DFT results

formula	symmetry	system	functional	remark	result
4H-SiC	P63mc	Al on Si's site next to vanadium (V, which isn't a vacancy) on Si's site, 4H polytype, charge -1, spin 1/2, on the hexagonal site of Si and the quasi-cubic site of Si, about Cs symmetry, nucleus: Si with 4 C at 1.84 to 1.90 Å, 3.11 Å from the atom with the most spin, mean of 2 alike	HSE06	-	net spin on the atom (in its Voronoi cell) 0.007 electrons; net s spin on the atom (in its PAW sphere) 0.003 electrons; net p spin on the atom (in its PAW sphere) 0.004 electrons; net d spin on the atom (in its PAW sphere) -0.001 electrons
monoclinic hafnium oxide	-	C incorporated on the O sublattice next to Sn incorporated on the Hf sublattice, charge +1, spin 1/2, on the O site with 3 Hf at a mean 2.08 Å, about C1 symmetry, nucleus: Sn with 5 O at 2.06 to 2.19 Å and 1 C at 2.14 Å, part of the defect, 2.14 Å from the atom with the most spin	PBEsol on HSE06 geometries	this charge is never the stable one	net spin on the atom (in its Voronoi cell) -0.005 electrons
diamond cubic silicon	Fd-3m	substitutional Bi impurity next to a substitutional S impurity, charge 0, spin 1/2, about Cs symmetry, nucleus: Si with 4 Si at 2.35 to 2.37 Å, 3.73 Å from the atom with the most spin, mean of 2 alike	r²SCAN on HSE06 geometries	probably depends on the cell's size	net spin on the atom (in its Voronoi cell) 0.015 electrons
ordered Hf0.5Zr0.5O2	Pc	Ga incorporated on the Hf sublattice next to Ti incorporated on the Hf sublattice, polar orthorhombic phase, Hf and Zr in alternate (001) planes, charge 0, spin 1/2, about C1 symmetry, nucleus: Zr with 7 O at 2.03 to 2.29 Å, 3.53 Å from the atom with the most spin	DD-PBE0 on HSE06 geometries	a lower, rearranged state exists	net spin on the atom (in its Voronoi cell) -0.003 electrons